1. La5Se4Br (space group R-3m): r²SCAN+rVV10 volume 28.2 Å3/atom
2. kesterite CZTS: r²SCAN+rVV10 hardening of the highest Raman-active phonon for 1% linear compression 14.7 cm⁻¹